DFT results

compound, symmetry, case, theory, remark, "E_f − E_f,min for O sites, Zr-rich limit bounded by zero native defect formation energy [eV]", "E_f − E_f,min for O sites, Al-rich limit bounded by zero native defect formation energy [eV]", relative formation energy of O (most stable site = 0) at chemical potentials midway between the two limits [eV]
Al₃Zr₄, #191, "vacancy–O complex (V_Zr–Oᵢ), Zr(2d) vacancy", RPBE, "not checked against measurements; a lower pair with a displaced host atom isn't counted; only metastable, as the same atoms are lower as a pair", 3.51, 2.32, 2.92